Simulation summary

* AlF3 (Pm-3m), Ti substituting for Al, 1 in 8: PET-OMat-S (machine-learned potential) ΔE_sub 1.32 eV
* TaMn2 intermetallic (P63/mmc), (10-10) surface, 8.2 Å film: DFT-PBEsol (remark: doubtful) mean nearest-neighbor separation 2.381 angstrom, distance between the top and bottom atomic planes of the slab 6.596 angstrom, shortest interatomic distance 2.113 angstrom
* hcp Pb (P63/mmc), (0001) surface, 17.5 Å film: DFT-r2SCAN workfunction 3.87 eV; vs experiment: Pb (Fm-3m): work function 4 eV (photoelectric)
* FeRhSi (P-62m): rev-vdW-DF2 magnetic moment 0.87 μ_B/atom
* 2H-WSSe, sheet, 2 layers: rev-vdW-DF2 (remark: doubtful) electron affinity 4.87 eV
* ZrTi2N3 (Immm), (001) surface, 18.6 Å film: DFT-PBE workfunction 3.35 eV
* SnGe2Te2Se (P1): SevenNet-l3i5 (machine-learned potential) polycrystalline shear wave velocity 1.440 km/s, Debye characteristic temperature from elastic data 156.7 K
* MgCdS2 (P3m1), (11-20) surface, 8.2 Å film: DFT-PBE computed band gap Eg 2.47 eV
* YP (Fm-3m), (001) surface, 16.8 Å film: PBE+SOC computed band gap Eg 0.00 eV; vs experiment: bulk YP (Fm-3m): band gap 1.0 eV
* Janus PtSSe (P3m1), sheet, 2 layers: PBE+D3(BJ) (remark: doubtful) IP 5.68 eV
* PtSeTe (P-3m1), (11-20) surface, 7.8 Å film: DFT-PBE workfunction 4.94 eV
* magnesium scandium aluminum oxide MgScAlO4 (R3m), Sn(Al) center, under +0.5% of biaxial strain in the (0001) plane (on the ordered crystal's own axes), 1 in 4: DFT-PBE (remark: doubtful) ΔE_sub 5.91 eV
* Hf3S5Se (R3), sheet, 2 layers: DFT-r2SCAN CBM effective mass 0.45 mₑ
* Au2AgSn (P-6m2), (11-20) surface, 8.3 Å film: DFT (LDA) mean nearest-neighbor separation 2.738 angstrom, distance between the top and bottom atomic planes of the slab 7.221 angstrom, shortest interatomic distance 2.707 angstrom
* ZrSSe (P3m1), sheet, 4 layers: DFT (LDA) (remark: doubtful) electron affinity 5.67 eV
* CaFCl (P4/nmm), O(F) center, under +0.75% of biaxial strain in the (001) plane, 25% O: DFT (LDA) unit-cell edge length a 3.808 angstrom, length of lattice vector c 6.571 angstrom, avg. dopant–NN distance (4 neighbors) 2.268 angstrom, atomic volume change ΔΩ/Ω0 -0.261 %
* zinc cadmium manganese telluride Zn2CdMn3Te6 (P312): DFT-PBE (remark: not the ground state) ρ_calc 6.481 g/cc, mean nearest-neighbor separation 2.893 angstrom, unit-cell edge length a 7.210 angstrom, length of lattice vector c 6.680 angstrom, mean Cd–neighbor distance (6 nearest neighbors) 3.024 angstrom, mean Zn–neighbor distance (6 nearest neighbors) 2.949 angstrom
* c-BN, (110) surface, 7.7 Å film: revTPSS electron affinity 4.07 eV; vs experiment: BN (cubic, F-43m): electron affinity -0.3 eV
* NiAs-type VP: PW91 (remark: doubtful: it includes the strain energy of another functional's geometry) formation energy per atom -0.82 eV atom⁻¹; vs experiment: formation enthalpy -1.322 eV/atom (298 K, relative to red phosphorus)
* 2H-CuAlO2 (P63/mmc), (11-20) surface, 7.1 Å film: MACE-MPA-0 (machine-learned potential) surface formation energy 1.29 J/m2
* magnesium titanium oxide MgTiO3, (0001) film, about 9 Å thick, with Ge for the outermost Mg: HSE03 IP 6.69 eV
* 2H-AlN, (11-20) surface, 9.3 Å film: DFT (LDA) computed direct band gap 3.249 eV; vs experiment: bulk AlN (wurtzite, P63mc): band gap 6.2 eV (300 K, direct)
* 3R-WS2: HSE06@PBE computed band gap Eg 1.49 eV; vs experiment: optical gap 2.07 eV (3R)
* VReS4, sheet: DFT-HSE06 electron affinity 4.88 eV